Simulation summary

At the ωB97M-V//ωB97X-D3(BJ) level, the gas-phase dissociation AlH2(NHMe)⁻ → AlH(NHMe) + H⁻ (remark: not checked against measurements; the ion is at best metastable) shows an E_diss at 0 K of 2.72 eV. At the ωB97M-V//r²SCAN+rVV10 level, H2O adsorbed on α-cristobalite SiO2(101) with 4.9 single silanols per nm² (coverage 0.61 per nm², intact) (remark: the same calculation in r2SCAN+rVV10 missed its lab check) shows an adsorption energy E_ads (negative = exothermic) of -0.68 eV. At the r2SCAN level, an O atom (neighbours Zn at 1.90 Å (which has 4 O), Zn at 1.92 Å (4 O), Zn at 1.97 Å (4 O), Zn at 2.05 Å (4 O)) in a-In–Ga–Zn–O with cation ratio In:Ga:Zn = 1:1:2 (sample 5, generated by quenching, no defect introduced) (remark: not checked against measurements; a learned potential made the glass) shows an O 1s binding energy shift in the initial-state approximation, relative to the O mean in the pristine film of 0.05 eV. At the HSE06-D3//r²SCAN+rVV10 level, pyrrole adsorbed on a free monolayer of MoS2 (coverage 0.72 per nm², intact) (remark: not checked against measurements) shows an adsorption energy E_ads (negative = exothermic) of -0.62 eV. At the HSE06 (relaxed in HSE06) level, amorphous indium zinc oxide (5:1 In:Zn) with one O replaced by N (O site, first shell in the undefected cell: 2 Zn at 1.97, 2.01 Å + 2 In at 2.16, 2.18 Å) (remark: a learned potential made the glass; not checked against measurements, and a related check on crystals missed; one site in one model) shows an effective correlation energy U of -0.46 eV. According to r²SCAN-D4//PBE0-D3(BJ), the gas-phase reaction WO(NEt2)4 → WO(NEt2)3 + NEt2 (remark: not checked against measurements) has a bond dissociation enthalpy (BDE) at 298 K of 235.5 kJ mol⁻¹. According to r2SCAN, interstitial H in ditantalum carbide (P-3m1) (another low-energy site, H with 6 Ta and 2 C neighbors, 2.17 Å from the nearest ideal Ta lattice position) has a ħω_min of the three H normal modes (frozen host) of 80 meV, a ħω_2 of H in the frozen host (ω1 ≤ ω2 ≤ ω3) of 80 meV and a vibrational quantum hν of H in a rigid host (stiffest of three modes) of 142 meV. At the LAK on r²SCAN geometries level, an In atom (bonded to 5 O; 3.86 Å from the defect) at interstitial H (charge -1; as H on metal; nearest metals Zn at 1.7 Å, In at 1.9 Å, Zn at 2.7 Å, In at 2.9 Å and Ga at 3.3 Å) in a-InGaZnO4 (remark: such values missed their lab check, which had only other elements; a learned potential made the glass; usually not the lowest form at this charge; includes a lasting rearrangement of the glass) shows a ¹¹⁵In quadrupole coupling C_Q (eQV_zz/h) of -96 MHz. According to ωB97M-V//PBE0-D3(BJ), gaseous [NiI2]2 (remark: spin-contaminated; a ground state's spin is unsure) has an energy of the quintet relative to the singlet of 7.8 kJ/mol. At the HSE06//r²SCAN+rVV10 level, the reaction O(surface) + 2 HF(g) → 2 F(surface) + H2O(g) on initially bare amorphous Al2O3 surface after substitution of 2 F for each of 9.9 O atoms per nm² (surface area of 1.11 nm² per cell) (remark: not checked against measurements; a rebuilt layer, which a real surface needn't reach; one patch of a glass that a learned potential made; the slab may be too thin) shows an avg. reaction energy, zero to current coverage of -1.62 eV and an incremental reaction energy, averaged from 7.2 per nm² up to this coverage of -1.22 eV. At the r2SCAN level, Zn at the coincidence interface of Ru(0001) with Si-terminated 3C-SiC(111) (one solute atom per 0.76 nm², matched at 4:3 surface cells, rotated by 30°, SiC strained by 1.4% and 1.4%) (remark: this method missed its lab check; an idealized interface, with no sites tried inside the SiC; includes a transfer of charge that parted faces wouldn't have) shows a Rice-Wang change in cleavage work per impurity atom (negative when embrittling), impurity left on the SiC side of the cleaved interface of -0.43 eV and a ΔW_sep (solute on the SiC fracture surface) of -0.09 J m⁻². According to HSE06, Si on the Se site in gamma-indium(II) selenide (Wyckoff 3a site with 3 In neighbours, mean distance 2.65 Å, chemical potentials set to the elemental phases) (remark: not checked against measurements) has a defect formation energy E^f for a mid-gap Fermi level of 3.43 eV, a most stable charge state with the Fermi level at midgap of -1 e, a defect formation energy ΔHD,q (q = 0, EF = EV) of 3.43 eV and a defect formation energy ΔHD,q (q = -1, EF = EV) of 4.01 eV. According to HSE06 on r²SCAN geometries, an O atom (bonded to 2 In, 1 Ga and 1 Zn at 1.86 to 2.26 Å) in amorphous In-Ga-Zn oxide (In:Ga:Zn = 1:2:1) (defect-free, quenched sample 2) (remark: such values missed their lab check; a learned potential made the glass) has an electric quadrupole coupling constant C_Q of the O-17 nucleus of 3.22 MHz. According to harmonic transition-state theory on rev-vdW-DF2, *CH3CH2CH2CH2 → *CH3CH2CH2CH + *H on C54-TiSi2(111) (Si-terminated) (remark: this method missed its lab check on barriers) has a lg(k_fwd/s⁻¹) at 200 °C of 4.9, a lg(k_fwd/s⁻¹) at 300 °C of 6.3, a lg(k_fwd/s⁻¹) at 400 °C of 7.4 and a log10 of the backward rate constant in site⁻¹ s⁻¹ at 300 °C and unit coverages of 9.0. According to HSE06 (partly with r²SCAN force constants) + T-matrix and Boltzmann transport, Pb on the C site in 4H-carborundum (4H structure, h site of the C sublattice, 1 × 10^20 charge-neutral defects per cm³) (remark: the same calculation in r2SCAN missed its lab check; from a small supercell, whose images affect the defect strongly) has an average inverse relaxation time for phonon-defect scattering at 2 THz (mass term only) of 6.0 ns⁻¹, an average inverse relaxation time for phonon-defect scattering at 3 THz (mass term only) of 89 ns⁻¹, an average inverse relaxation time for phonon-defect scattering at 4 THz (mass term only) of 910 ns⁻¹, an average inverse relaxation time for phonon-defect scattering at 6 THz (mass term only) of 120 ns⁻¹, an average inverse relaxation time for phonon-defect scattering at 8 THz (mass term only) of 62 ns⁻¹ and an average inverse relaxation time for phonon-defect scattering at 12 THz (mass term only) of 80 ns⁻¹. At the harmonic transition-state theory on rev-vdW-DF2 level, the reaction Rh(acac)(CO)2* → Rh(acac)(CO)* + CO* on Rh(111) precovered with 5.7 NH per nm² (1.57 nm² cell, acac: acetylacetonate) (remark: this method missed its lab check on clean surfaces' barriers; may be too fast, as any rise to the separated fragments isn't counted) shows a lg(k_fwd/s⁻¹) at 200 °C of 9.8, a lg(k_fwd/s⁻¹) at 300 °C of 10.4, a lg(k_fwd/s⁻¹) at 400 °C of 10.8 and a log10 of the reactive sticking coefficient at 300 °C, neglecting site blocking by the layer of 0.0. According to transition-state theory on ωB97M-V//r²SCAN+rVV10, the reaction O-H* + Hf(OtBu)4 → O-Hf(OtBu)3* + tBuOH (Hf(OtBu)4 = tetrakis(tert-butoxo)hafnium) on non-crystalline HfO2 with 6.7 surface OH groups per square nanometer (supercell area 2.39 nm², p_gas = 10 Pa) (remark: r2SCAN+rVV10 missed its lab check on sticking probabilities; includes a surface proton's move; one patch of a glass that a learned potential made) has a log kb (base 10, backward reaction, s⁻¹) at 250 °C of 11.2. According to HSE06, nitrogen on the oxygen site with added hydrogen near the interface of a-HfO2 on a-In3GaZn2O8 (depth in a-In3GaZn2O8 = 6.4 Å, relative to interface 1) (remark: one site in one model; a metastable level; the glass itself may hold the carrier; the passivant doesn't stay bonded at the defect; this method missed its lab check) has a +1/0 CTL referenced to the VBM of amorphous In3GaZn2O8 of 0.93 eV. At the r2SCAN level, an O atom (bonded to 2 In and 1 Zn; to 2 In and 2 Zn without the defect; 2.68 Å from the defect) at an O vacancy (charge 0; the missing O was bonded to 1 In and 3 Zn; nearest metals In at 1.7 Å, Zn at 1.7 Å, Zn at 1.7 Å, Zn at 2.6 Å and Zn at 3.3 Å) in amorphous indium zinc oxide with an atomic In:Zn ratio of 1:1 (remark: such values missed their lab check; a learned potential made the glass) shows an electric quadrupole coupling constant C_Q of the O-17 nucleus of 3.90 MHz and an asymmetry ηQ of the quadrupole coupling tensor of 0.04. According to a collision-limit estimate on ωB97M-V//PBE0-D3(BJ), the gas-phase reaction V(SiH3)Cl3 → VCl3 + SiH3 (remark: not checked against measurements; unsure, as CCSD(T) disagrees) has a log10 of the upper limit to the high-pressure-limit rate constant (s⁻¹) at 200 °C of 3.2, a log10 of the upper limit to the high-pressure-limit rate constant (s⁻¹) at 300 °C of 5.7 and a log10 of the upper limit to the high-pressure-limit rate constant (s⁻¹) at 400 °C of 7.5. At the r²SCAN+rVV10 level, the band of the N-H stretch of weakly hydrogen-bonded NH2 bonded to Si (one mode per cell) at the reacting site after the step N-HfCl3* + NH3 → N-HfCl2(NH2)* + HCl (earlier: HfCl4 binds at N-H and loses Cl as HCl) on β-Si3N4(0001) functionalized with NH2 at 6.0/nm² and NH at 6.0/nm² (in-plane cell area of 1.5 nm²) (remark: such values missed their lab check in r2SCAN+rVV10; the product may have lower forms; rough for a hydrogen-bonded group) shows a 0→1 transition wavenumber (Morse oscillator estimate) of 3180 cm^-1. At the r²SCAN+rVV10 level, a single Pt adatom on a WSe2 monolayer (remark: this method missed its lab check on metal adatoms) shows an Eb of the adatom relative to the free atom (negative = bound) of -2.673 eV. At the r²SCAN+rVV10 level, SiH4 over Ru(0001) partly covered by a (2×2) O adlayer of one-quarter monolayer in hcp threefold hollows (coverage 0.99 per nm², reacted: split into SiH2 (on Ru) and 2 × H (on Ru), 2 Si-H bonds opened) shows a shortest Si(adsorbate)-Ru(surface) bond length of 2.33 Å and a shortest H(adsorbate)-Ru(surface) bond length of 1.70 Å. At the r²SCAN on r²SCAN+rVV10 geometries level, the reaction Si-N + NH3 → Si-NH2 + H-N of one molecule with one Si-N bond in Hf2Si2O5N2 (amorphous) (for one typical Si–N bond of length 1.69 Å, Si bound to 2 O and 2 N, departing N bound to 3 Si, Si–N–Si angles of 120° and 151° to this bond) (remark: the same calculation in r2SCAN+rVV10 missed its lab check on reaction energies; a learned potential made the glass; other bonds change too; the search is unsure in glasses with a metal; the attacked bond doesn't fully break) shows a ΔrE relative to the infinitely separated molecule and glass, negative if exoergic of 1.73 eV.